DFT results

r2SCAN+U gives CeUBr2Cl4 [Pm, #6] a nearest-neighbour bond length d(Ce–Cl) of 2.92 Å, a nearest-neighbour bond length d(U–Cl) of 2.93 Å, a nearest-neighbour bond length d(Ce–Br) of 3.07 Å and a nearest-neighbour bond length d(U–Br) of 3.08 Å.
DFT (r2SCAN) gives Y3Ni7Pd2 [R-3m, #166] a NN Ni–Ni separation of 2.47 Å, a nearest-neighbour bond length d(Ni–Pd) of 2.59 Å, a nearest-neighbour bond length d(Y–Ni) of 2.82 Å and a nearest-neighbour bond length d(Y–Pd) of 2.89 Å.
DFT (r2SCAN) predicts that La2Ni4CuSi3 [P-4m2] has a nearest-neighbour bond length d(Ni–Si) of 2.36 Å, a nearest-neighbour bond length d(Ni–Cu) of 2.39 Å and a nearest-neighbour bond length d(La–Ni) of 3.12 Å.
DFT (r2SCAN) gives Mg2Ag4Sn [Immm, #71] a nearest-neighbour bond length d(Mg–Ag) of 2.84 Å, a NN Ag–Ag separation of 2.87 Å and a nearest-neighbour bond length d(Ag–Sn) of 2.94 Å.
DFT (r2SCAN) predicts that YCu4Ge2 [P42/mnm, #136] has a nearest-neighbour bond length d(Cu–Ge) of 2.45 Å and a nearest-neighbour bond length d(Y–Ge) of 2.95 Å.
DFT (r2SCAN) gives Y2MnGe2 [C2/m, #12] a nearest-neighbour bond length d(Mn–Ge) of 2.50 Å, a NN Ge–Ge separation of 2.59 Å and a nearest-neighbour bond length d(Y–Ge) of 2.95 Å.
DFT (r2SCAN) predicts that SrBPO5 [P3121] has a nearest-neighbour bond length d(B–O) of 1.43 Å, a nearest-neighbour bond length d(P–O) of 1.50 Å and a nearest-neighbour bond length d(Sr–O) of 2.48 Å.
r2SCAN+U+rVV10 predicts that Rb3Tl3CoBr8 [R-3m] has a nearest-neighbour bond length d(Co–Br) of 2.66 Å, a nearest-neighbour bond length d(Tl–Br) of 3.28 Å and a nearest-neighbour bond length d(Rb–Br) of 3.33 Å.
r2SCAN+rVV10 gives KYZnBr6 [P-31c, #163] a nearest-neighbour bond length d(Zn–Br) of 2.63 Å, a nearest-neighbour bond length d(Y–Br) of 2.79 Å and a nearest-neighbour bond length d(K–Br) of 3.22 Å.
r2SCAN+rVV10 gives AuC3NH5Cl [P21/m, #11] a nearest-neighbour bond length d(H–C) of 1.09 Å, a nearest-neighbour bond length d(N–C) of 1.16 Å, a nearest-neighbour bond length d(Au–C) of 1.91 Å and a nearest-neighbour bond length d(Au–Cl) of 2.28 Å.
DFT (r2SCAN) gives Ti6Nb3Au [P21/m, #11] a nearest-neighbour bond length d(Ti–Au) of 2.74 Å, a nearest-neighbour bond length d(Ti–Nb) of 2.74 Å and a NN Ti–Ti separation of 2.82 Å.
DFT (r2SCAN) gives CuNb2Te4 [C2/m, #12] a nearest-neighbour bond length d(Cu–Te) of 2.61 Å and a nearest-neighbour bond length d(Nb–Te) of 2.76 Å.
r2SCAN+rVV10 gives CuTa2Se6 [C2/m, #12] a nearest-neighbour bond length d(Cu–Se) of 2.38 Å and a nearest-neighbour bond length d(Ta–Se) of 2.60 Å.
DFT (r2SCAN) predicts that TlAsF4 [C2] has a nearest-neighbour bond length d(As–F) of 1.76 Å and a nearest-neighbour bond length d(Tl–F) of 2.77 Å.
r2SCAN+U+rVV10 gives Fe2(C2O4)(HPO4)2·2H2O [P-1, #2] a nearest-neighbour bond length d(H–O) of 0.98 Å, a nearest-neighbour bond length d(C–O) of 1.25 Å, a nearest-neighbour bond length d(P–O) of 1.51 Å and a nearest-neighbour bond length d(Fe–O) of 1.90 Å.
DFT (r2SCAN) predicts that W2AlSi3 [P4mm, #99] has a nearest-neighbour bond length d(W–Si) of 2.58 Å and a nearest-neighbour bond length d(Al–Si) of 2.65 Å.
r2SCAN+rVV10 gives K2TlTe2 [Ibam, #72] a nearest-neighbour bond length d(Tl–Te) of 3.05 Å and a nearest-neighbour bond length d(K–Te) of 3.48 Å.
DFT (r2SCAN) predicts that AcPtPuO6 [P-31c, #163] has a nearest-neighbour bond length d(Pt–O) of 2.02 Å, a nearest-neighbour bond length d(Pu–O) of 2.15 Å and a nearest-neighbour bond length d(Ac–O) of 2.52 Å.
DFT (r2SCAN) predicts that RbRhS2 [R-3m, #166] has a nearest-neighbour bond length d(Rh–S) of 2.42 Å and a nearest-neighbour bond length d(Rb–S) of 3.22 Å.
DFT (r2SCAN) gives TaAu8 [I4/mmm, #139] a nearest-neighbour bond length d(Ta–Au) of 2.84 Å and a NN Au–Au separation of 2.86 Å.
DFT (r2SCAN) predicts that AgGaAl [C2/m] has a nearest-neighbour bond length d(Ga–Al) of 2.69 Å and a nearest-neighbour bond length d(Ag–Ga) of 2.70 Å.
DFT (r2SCAN) gives Li2Al2Si4O11(OH)2·H2O [P1] a nearest-neighbour bond length d(H–O) of 0.96 Å, a nearest-neighbour bond length d(Si–O) of 1.59 Å, a nearest-neighbour bond length d(Al–O) of 1.72 Å and a nearest-neighbour bond length d(Li–O) of 1.88 Å.
r2SCAN+rVV10 gives Sr6AlSb2 [P-62m, #189] a nearest-neighbour bond length d(Sr–Sb) of 3.31 Å and a nearest-neighbour bond length d(Sr–Al) of 3.38 Å.
DFT (r2SCAN) gives CaGeN [P4/nmm, #129] a nearest-neighbour bond length d(Ge–N) of 1.83 Å and a nearest-neighbour bond length d(Ca–N) of 2.37 Å.
DFT (r2SCAN) predicts that PuRuB4 [Cmmm, #65] has a NN B–B separation of 1.73 Å, a nearest-neighbour bond length d(Ru–B) of 2.26 Å and a nearest-neighbour bond length d(Pu–B) of 2.65 Å.
r2SCAN+U+rVV10 predicts that Zn2MnBr8 [C2/m, #12] has a nearest-neighbour bond length d(Zn–Br) of 2.33 Å and a nearest-neighbour bond length d(Mn–Br) of 2.52 Å.
DFT (r2SCAN) predicts that IrCu6Zn10 [P-31m, #162] has a nearest-neighbour bond length d(Cu–Zn) of 2.47 Å, a NN Zn–Zn separation of 2.52 Å and a nearest-neighbour bond length d(Ir–Zn) of 2.61 Å.
r2SCAN+U predicts that CsIn2CrF6 [Pnnm] has a nearest-neighbour bond length d(Cr–F) of 1.93 Å, a nearest-neighbour bond length d(In–F) of 2.32 Å and a nearest-neighbour bond length d(Cs–F) of 3.01 Å.
DFT (r2SCAN) predicts that Sr2MnPaS6 [P21/c, #14] has a nearest-neighbour bond length d(Mn–S) of 2.37 Å, a nearest-neighbour bond length d(Pa–S) of 2.57 Å and a nearest-neighbour bond length d(Sr–S) of 3.00 Å.
DFT (r2SCAN) gives Na2Be2F7 [C2/m, #12] a nearest-neighbour bond length d(Be–F) of 1.50 Å and a nearest-neighbour bond length d(Na–F) of 2.22 Å.
DFT (r2SCAN) predicts that HfNiPd [I4mm] has a nearest-neighbour bond length d(Hf–Ni) of 2.66 Å and a nearest-neighbour bond length d(Ni–Pd) of 2.76 Å.
DFT (r2SCAN) gives Sc2Ta3C4 [C2/m, #12] a nearest-neighbour bond length d(Ta–C) of 2.13 Å and a nearest-neighbour bond length d(Sc–C) of 2.24 Å.